Simulation summary

With PBEsol, we obtain for La3In4Ge2 [C2/m] a volume of 27 Å³ per atom.
With PET-OMat-S (machine-learned potential), we obtain for V4Re [I4/m] (remark: without LO-TO splitting) a highest zone-center phonon frequency of 297 cm⁻¹.
With r2SCAN, we obtain for Cu4Ni2SiGeO10 [Cm] (+1.5% uniaxial strain parallel to [001]) a largest spin moment on one atom of 1.696 μB, an energy relative to the unstrained cell of 1.654 meV/atom and a uniaxial stress, positive in tension of 3.089 GPa.
With HSE06, we obtain for Fr2NiF6 [Fm-3m] (biaxial ε_∥ = +1.5%, (001) plane) (remark: doubtful) a hole mass (harmonic mean over directions) of 2.835 m_e.
Calculations on WRh2 [I4/mmm] with MACE-MPA-0 (machine-learned potential) yield a shear modulus (Hill average) of 141.3 GPa, a Young's modulus (Hill average) of 359.2 GPa, an elastic constant C11 of 493.3 GPa, an elastic constant C12 of 124.4 GPa, an elastic constant C13 of 171.8 GPa and an elastic constant C33 of 427.7 GPa.
With PBEsol, we obtain for SrBi2O6 [P-31m] (at 7.5 GPa) a mean electron effective mass of 0.36 electron masses.
With r2SCAN, we obtain for TiAl3-type Pd3In (under +3.6% shear between [100] and [001]) a mean distance to the nearest neighbour of 2.745 Å, a shortest distance from Pd to its first shell of neighbours of 2.744 Å and a longest distance from Pd to its first shell of neighbours of 2.920 Å.
Calculations on NbCo4Ru5 [P4/mmm] with PET-OMat-S (machine-learned potential) yield an elastic constant C44 of 134.2 GPa, a Poisson's ratio (Hill average) of 0.305, a longitudinal speed of sound in a polycrystal of 5.882 km/s, a transverse speed of sound in a polycrystal of 3.112 km/s and an elastic Debye temperature of 440.9 K.
With vdW-DF-C09, we obtain for Ag4SnTe4 [I-42m] (remark: doubtful: it includes the strain energy of another functional's geometry) a formation energy of 0.2 eV per atom.
With r2SCAN+rVV10, we obtain for TiNb2Mo [Immm] a calculated band gap of 0.0 eV.
Calculations on ScPbIO6 [P312] with r2SCAN yield a density of 5.978 g/cm³, a mean distance to the nearest neighbour of 1.986 Å, a lattice constant a of 5.379 Å, a lattice constant c of 5.266 Å and a mean distance from the Sc site to its 6 nearest neighbours of 2.115 Å.
With LDA, we obtain for SbSe2 [R-3m] a density of states within about 0.2 eV of the Fermi level of 0.629 states/eV per atom.